First-principles data

Calculations on SrMgCu2Cd2 (P-3m1) with r2SCAN+SOC yield a formation energy of -0.13 eV/atom.
With HSE06+D3(BJ), we obtain for NbSn2PtS8 (P2/m) a calculated band gap of 0.00 eV.
Calculations on W2AlC (P63/mmc) (-1.5% isotropic strain within the (10-10) plane) with PBEsol yield a lowest optical phonon at the zone centre (negative if imaginary) of 59.13 cm⁻¹.
Calculations on FrTl2NbS4 (I-42m) with PET-MAD-S 1.6+D3(BJ) (machine-learned potential) (remark: without LO-TO splitting) yield a highest zone-center phonon of 419 cm-1.
With GW (G₀W₀@r2SCAN), we obtain for lonsdaleite silicon (biaxially strained by +2% in the (11-20) plane, cell otherwise fixed) a calculated smallest direct gap of 1.669 eV. As measured, unstrained Si (Fd-3m) has a smallest direct gap of 3.48 eV.
Calculations on CuZnAs (P63mc) (+2.4% biaxial strain in the (11-20) plane) with LDA yield a volume of 17.6 Å³/atom.
With WC, we obtain for FePt2Zn (P4/mmm) a density of states within about 0.2 eV of the Fermi level of 0.455 states/eV per atom, a mean Fermi velocity of 5.863 10⁵ m/s, a spin polarisation near the Fermi level of -40.68 % and a largest spin moment on one atom of 3.049 μB.
With r2SCAN+rVV10, we obtain for WMo2STe3Se2 (Cm) (-1.5% isotropic strain within the (001) plane) an energy relative to the unstrained cell of 6.280 meV/atom and a mean in-plane stress, positive in tension of -2.937 GPa.
With PET-OMAD-S+D3(BJ) (machine-learned potential), we obtain for K2Na2Cu4TeSe3 (Cm) a transverse speed of sound in a polycrystal of 2.398 km/s and an elastic Debye temperature of 287.7 K.
Calculations on MgGaTlSe2Te2 (C2) with LMBJ (remark: doubtful) yield a hole mass (harmonic mean over directions) of 0.247 m_e.
Calculations on Ca6SnO8 (Fm-3m) with LDA (remark: without LO-TO splitting) yield a highest zone-center phonon of 534 cm-1.
With PBEsol+DMFT, we obtain for Sr2FeAgO6 (R-3) a largest lasting moment of a d shell in the paramagnet of 3.177 μB and a largest instantaneous moment of a d shell of 3.407 μB.
With MS-B86bl, we obtain for Pt2B (P4/mmm) a formation energy of -0.14 eV/atom.
Calculations on Fe2Ni3Au (P4/mmm) with PBEsol yield a bulk modulus of 205 GPa.
With HSE06, we obtain for CdZn3S3Se (R3m) (in the MgZn3S3Se lattice) a calculated band gap of 2.46 eV.
With PBEsol, we obtain for TiNbCu2 (P4/mmm) an elastic Debye temperature of 365.1 K.
With PBEsol, we obtain for MgAgCl3 (R-3) (remark: without LO-TO splitting) a highest zone-center phonon of 292 cm-1.
With r2SCAN, we obtain for Hf2TaAu (P4/mmm) (remark: without LO-TO splitting) a highest zone-center phonon of 174 cm-1.
With MS0, we obtain for Ga2AlP2As (P3m1) (+2.4% isotropic strain within the (0001) plane) a volume of 22.0 Å³/atom.
With r2SCAN+rVV10, we obtain for chalcopyrite cadmium tin arsenide (I-42d) a volume of 28.0 Å³/atom.
With PBEsol, we obtain for Ba2Cu3AgO4 (C2/m) a lowest optical phonon at the zone centre (negative if imaginary) of 25.90 cm⁻¹.
Calculations on Ag2SiSeTe2 (Cmc21) with BEEF-vdW yield a hole mass (harmonic mean over directions) of 0.593 m_e.
With r2SCAN, we obtain for LaCuAs (P63/mmc) a formation energy of -1.07 eV/atom.
With HSE06, we obtain for Pd3PtSn4 (Pm) a formation energy of -0.68 eV/atom.
With PBEsol, we obtain for Ga2PN (P4/mmm) a calculated band gap of 0.00 eV.
With MACE-MPA-0 (machine-learned potential), we obtain for W2RhC (P63/mmc) a volume of 12.7 Å³/atom.
Calculations on ordered Zr1.5Ti1.5Te2 (Amm2) with r2SCAN+D3(BJ)-ATM yield a density of states within about 0.4 eV of the Fermi level of 0.662 states/eV per atom and an energy of mixing from Zr3Te2 and Ti3Te2 in the I4/mmm structure of 41.33 meV/atom.
Calculations on Mg2Rh (C2/m) with HSE06 yield a volume of 17.1 Å³/atom.
With HISS, we obtain for ordered Si0.5Sn0.5 (Pmna) a calculated band gap of 0.00 eV.
Calculations on SrTiSi2O7 (Cmcm) (+1.5% [001] uniaxial strain, lateral dimensions fixed) with GW (G₀W₀@HSE06) yield a calculated smallest direct gap of 7.371 eV.
Calculations on Y2Pd2Ge (Immm) with OFR2 yield a density of states within about 0.2 eV of the Fermi level of 0.642 states/eV per atom.
With r2SCAN, we obtain for TiNbCr4 (F-43m) (remark: without LO-TO splitting) a highest zone-center phonon of 417 cm-1.